(010) orthorhombic LiC surface (space group No. 71), 16.9 Å film / HSE06@PBE / ionization energy 7.2 eV
tetragonal InSc2N3 (space group No. 139), neutral scandium monovacancy, 30-atom cell, from the pure elements / PBEsol (remark: doubtful: it includes the strain energy of another functional's geometry) / formation energy 9.3 eV
(11-20) O3-sodium cobalt oxide surface, 10.1 Å film / MACE-MPA-0 (machine-learned potential) / surface energy 1.0 J/m²
tetragonal Ti2CuS4 (space group No. 141), zirconium incorporated on the titanium sublattice, 1 in 8 / PBEsol (remark: doubtful) / density of states within about 0.4 eV of the Fermi level 0.448 states/eV per atom
CoNiCu (space group P3m1), Fe substituting for Co, 25% Fe / PBE / density of states within about 0.4 eV of the Fermi level 1.002 states/eV per atom / spin polarisation near the Fermi level -62.30 % / net spin moment of the cell 9.884 μB / largest spin moment on one atom 2.722 μB
monoclinic ordered Ge0.5Si0.5O2 (space group No. 14) / PBEsol / static dielectric constant 13
rhombohedral PdBr2 (palladous bromide) (space group No. 166), 2D sheet, 2 layers / LDA (VWN) / calculated band gap 0.0 eV
(11-20) trigonal AlGaNAs surface (space group No. 156), 3.6 Å film / SevenNet-l3i5 (machine-learned potential) / surface energy 0.1 J/m²
monoclinic Al2Ga2SiO8 (space group No. 8) / PBEsol / calculated widest gap near the Fermi level 3.359 eV / calculated gap between filled and empty levels 3.359 eV
(100) orthorhombic VTiO4 surface (space group No. 31), 7.3 Å film / r²SCAN / electron affinity 4.3 eV
(11-20) NiAs-type zirconium monotelluride surface, 7.4 Å film / MACE-MPA-0 (machine-learned potential) / surface energy 0.8 J/m²
rhombohedral Na3LiSb2Nb2O12 (space group No. 146) / PBE (remark: doubtful: the cell and its end members may not have kept one structure) / energy of mixing from Li2SbNbO6 and Na2SbNbO6 in the R3 structure 15.04 meV/atom
(001) elemental silicon-I surface, 21.7 Å film, hydrogen-capped / HSE06@PBE / calculated smallest direct gap 1.394 eV; vs experiment: bulk Si (Fd-3m): smallest direct gap 3.4 eV (300 K)
monoclinic ordered Ge0.25Si0.75O2 (space group No. 10), neutral silicon monovacancy (site 1 of 2), 48-atom cell / PW91 (remark: doubtful: the moment doesn't fit the electron count, so bands are partly filled on this k-mesh) / net spin moment of the cell 3.05 μB / largest spin moment on one atom 0.416 μB
(010) orthorhombic MoWGe2Si2 surface (space group No. 65), 16.2 Å film / PBE / mean distance to the nearest neighbour 2.604 Å / distance between the film's outermost nuclei 15.36 Å / shortest distance between two atoms 2.422 Å
trigonal CuFe3Y6 (space group No. 147) / PBEsol / calculated band gap 0.0 eV